formula; symmetry; theory; remark; ΔE_f [eV per atom]
Y2RhSi3; P63/mmc; r²SCAN+D3(BJ)-ATM; -; -1.04
AlAs2In2Sb; Cm; WC; doubtful: it includes the strain energy of another functional's geometry; -0.19
Ag2CuNTe4; P-421m; r2SCAN meta-GGA; -; 0.32
Co2GeIrNi3Si5; Pmm2; DFT-LDA; doubtful: it includes the strain energy of another functional's geometry; -0.45
Ba2MnO4; I4/mmm; r²SCAN+rVV10; not the ground state; -2.74
YCuAl; P-62m; GGA-PBEsol; -; -0.48
Mo2O2I7Cl; P1; rev-vdW-DF2; -; -0.95
Rh4ScZnZr2; R-3m; GGA-PBEsol; -; -0.82